Computed values

According to r2SCAN, one H atom captured in an O vacancy in a-InGaZnO_x (In:Ga:Zn = 5:1:6) (Fermi level at the conduction-band minimum, relative to ½O₂ and ½H₂) (remark: a learned potential made the glass; not checked against measurements) has a SD of E_form over sites (charge state +1) of 0.28 eV.
According to HSE06 (relaxed in HSE06), fluorine substituting for oxygen in amorphous indium gallium zinc oxide (In:Ga:Zn = 3:1:2) (Fermi level at the conduction-band minimum, relative to ½F₂ and ½O₂) (remark: a learned potential made the glass; not checked against measurements; some sites trap no further electrons) has a SD of E_form over sites (charge state +1) of 0.37 eV.
At the r2SCAN level, H interstitial in 1:1:2 (In:Ga:Zn) amorphous In-Ga-Zn oxide (Fermi energy at E_C, chemical potential set by ½H₂) (remark: a learned potential made the glass; not checked against measurements) shows a SD of E_form over sites (charge state +1) of 0.21 eV and a standard deviation of the formation energy over sites in charge state -1 (only hydride configurations counted for charge -1) of 0.26 eV.
At the HISS level, fluorine substituting for oxygen in amorphous indium gallium zinc oxide (In:Ga:Zn = 4:1:1) (Fermi level at the conduction-band minimum, relative to ½F₂ and ½O₂) (remark: a learned potential made the glass; not checked against measurements; the sites that gave a value needn't be typical; some sites trap no further electrons; some of its traps are shallow in r2SCAN, and may ionise in a larger cell) shows a SD of E_form over sites (charge state -1) of 0.80 eV.
At the r2SCAN level, Cl on O's site in amorphous In-Ga-Zn oxide (In:Ga:Zn = 10:1:1) (Fermi level at the conduction band minimum, against ½Cl2 and ½O2) (remark: a learned potential made the glass; not checked against measurements; some sites trap no further electrons) shows a SD of E_form over sites (charge state +1) of 0.63 eV.
According to HSE06 (relaxed in HSE06), H interstitial in 3:1:1 (In:Ga:Zn) amorphous In-Ga-Zn oxide (Fermi energy at E_C, chemical potential set by ½H₂) (remark: a learned potential made the glass; not checked against measurements) has a SD of E_form over sites (charge state +1) of 0.22 eV and a standard deviation of the formation energy over sites in charge state -1 (only hydride configurations counted for charge -1) of 0.25 eV.
According to DD-PBE0, one H sitting in an O vacancy of amorphous In-Zn oxide having In:Zn = 1:2 (Fermi level at the conduction-band minimum, relative to ½O₂ and ½H₂) (remark: a learned potential made the glass; not checked against measurements; some of its traps are shallow in r2SCAN, and may ionise in a larger cell) has a SD of E_form over sites (charge state -1) of 0.50 eV.
According to HSE06, interstitial F in amorphous InGaZnO4 of low density (4.75 g/cm³) (Fermi level at the conduction band minimum, against ½F2) (remark: a learned potential made the glass; not checked against measurements) has a SD of E_form over sites (charge state -1) of 0.22 eV.